Computed values

Compound	Symmetry	Functional	Single-axis rms displacement u_rms (Mn, 298 K) [angstrom]	Single-axis rms displacement u_rms (Sn, 298 K) [angstrom]	Single-axis rms displacement u_rms (O, 298 K) [angstrom]
ilmenite-type MnSnO3	R-3	r2SCAN+U	0.080	0.063	0.078